First-principles data

BiPt₂Sn(112̄0) slab (P6̄m2), 10.6 Å thick film
functional: HSE06
work function: 4.5 eV

Rh2Co (P-3m1), (10-10) surface, 6.8 Å film
functional: r²SCAN+rVV10
work function: 4.8 eV

Ag₂Pt₃(101̄1) slab (R3̄m), 4.8 Å thick film
functional: r2SCAN
work function: 5.2 eV

hexagonal SnTi₃(101̄0) slab, 15.2 Å thick film
functional: r²SCAN+SOC
work function: 4.3 eV

ordered Zr₀.₅Ti₀.₅Mn₂, (101̄0) surface slab, ~12 Å thick
functional: HSEsol
work function: 3.6 eV

Hg₃Yb(101̄0) slab (P6₃/mmc), 11.2 Å thick film
functional: r2SCAN
work function: 3.3 eV

Mn₃Sn₂, (101̄1) surface slab, about 9 Å thick, with silicon in place of the outermost tin
functional: PBEsol
remark: doubtful
work function: 4.6 eV

Rh (rhodium), (0001) surface slab, ~13 Å thick
functional: r2SCAN
work function: 5.1 eV

Br₆Cs₂Tc(111) slab (Fm3̄m), 12.1 Å thick film
functional: PBEsol
work function: 5.0 eV

PdRu₃Si₃Zr₂(010) slab (Amm2), 21.7 Å thick film
functional: LDA
work function: 3.6 eV

L12 Rh₃V(111) slab, 4.3 Å thick film
functional: PBEsol
work function: 5.0 eV

AuPdSn₂Sr(100) slab (P4/nmm), 7.0 Å thick film
functional: LDA
work function: 3.7 eV